| formula | symmetry | functional | remark | enthalpy of mixing ΔH_mix from the Cmmm end members MnAlB and CrAlB [meV per atom] |
|---|---|---|---|---|
| Al4CrMn3B4 | No. 8 | TM | doubtful: it includes the strain energy of another functional's geometry | 1.773 |